When ZnAl3SiN5 (P222_1, No. 17) is calculated with DFT (r2SCAN), the computed Eg is 3.42 eV.
We ran Boltzmann equation in PET-MAD, on a structure that the potential relaxed and DFT didn't on SrHg2Sb2 (I4_1/amd, No. 141) (temperature: 300) and found that its average lattice thermal conductivity at 300 K from the Boltzmann transport equation with a machine-learned potential is 0.94 W/mK, its MLIP-BTE lattice thermal conductivity κL in the best-conducting direction at 300 K is 1.22 W/mK, its Boltzmann-transport lattice thermal conductivity κl along the poorest-conducting direction at 300 K from a machine-learned force field is 0.37 W/mK, its anisotropy factor κ_lat(max)/κ_lat(min) at T = 300 K from the BTE with MLIP force constants is 3.27, its orientation-averaged phonon thermal conductivity at 300 K excluding phonon-isotope scattering (BTE with MLIP force constants) is 0.94 W/mK and its average phonon broadening relative to mode frequency at 300 K from the BTE with a machine-learning force field is 3.78 %.
We ran r²SCAN+rVV10 with independent particles and HSE06's gap on MgP8Te (P2_1/m, No. 11) and found that its variation of the optical absorption onset with polarisation is 1.41 eV, its independent-particle electronic dielectric constant is 9.20, its photovoltaic efficiency limit for an absorber thickness of 500 nm is 26.7 % and its absorption coefficient at 589 nm is 4.86 per μm.
When NiPdO3 (P2_1/c, No. 14) is calculated with r²SCAN+U, the net magnetic moment μ is 0.00 μB per atom.